Compound & Symmetry & System & Method & Result \\
\hline
TiSe(110) surface & Pnma & d_slab = 9.0 Å & GGA-PBEsol & density of states within about 0.2 eV of the Fermi level 1.065 states/eV per atom \\
In₄GaB₂As₇ & Imm2 & - & r²SCAN & lattice constant a 3.975 Å; lattice constant b 28.33 Å; lattice constant c 5.674 Å \\